Computed values

| Formula | Case | Method | Minimum Pt–Se interatomic distance in charge state +1 [Å] | off-centre displacement of the Pt atom at charge +1 [Å] | Minimum Pt–Se interatomic distance in charge state 0 [Å] | off-centre displacement of the Pt atom at charge 0 [Å] | Minimum Pt–Se interatomic distance in charge state -1 [Å] | off-centre displacement of the Pt atom at charge -1 [Å] |
|---|---|---|---|---|---|---|---|---|
| SeZn | Pt on the Zn site | HSE06 | 2.47 | 0.05 | 2.45 | 0.29 | 2.47 | 0.17 |